## RbTi5O4Te2 (space group P4/mmm)
DFT-PBEsol results
net magnetization: 0.00 Bohr magnetons per atom

## olivine-type Mg2GeS4
DFT (r2SCAN) results
B_0: 58 GPa

## Fe3Al2N3 (space group P-3m1)
DFT (r2SCAN) results
formation energy per atom: -0.37 eV/atom

## Mg2BeAsCl3 (space group P-3m1)
DFT (r2SCAN) results
cell volume per atom: 20.8 Å³/atom

## Nb4WReB4(211) surface (space group P4/m)
DFT (r2SCAN) results
surface formation energy: 3.33 J/m2

## LuHO (space group F-43m)
an estimate of Ce³⁺'s light (r2SCAN+U ΔSCF and a learned potential's force constants, scaled to measurement) results
estimated E_em (Ce³⁺, 5d→4f): 2.13 eV

## BiSbO2S (space group Pnma)
r2SCAN+D4 results
shear modulus of elasticity: 21 GPa
E-modulus: 51 GPa

## YPt7O15F (space group R3)
B3LYP results
formation energy per atom: -0.82 eV/atom